| Formula | Space group | experiment | Theory | Formation enthalpy [eV per atom] |
|---|---|---|---|---|
| epsilon-Ag3Sn | - | formation enthalpy -16.8 kJ/mol (298 K) | PET-OMAD-S (machine-learned potential) | -0.05 |
| HfNbCN | I41md | - | PET-MAD-S 1.6 (machine-learned potential) | -1.27 |
| LaTi2Zn | P4/mmm, no. 123 | - | r²SCAN | 0.11 |
| Cs2CuAuI6 | I4/mmm, no. 139 | - | r²SCAN | -0.99 |